HSE06 on r2SCAN geometries gives a PKA on the Hf sublattice of HfO2 (hafnium oxide) (monoclinic baddeleyite, a < b < c, β = 99°, 7-fold coordinated by O, 192-atom cell at 0 K, recoil about 3° off [-100] and 46° from the nearest bond direction, path passing 0.9 Å from the O atom 3.4 Å ahead, single trajectory at 46.9 eV recoil energy) (remark: not checked against measurements) a trajectory's peak potential energy above that of the defect-free crystal of 31.20 eV.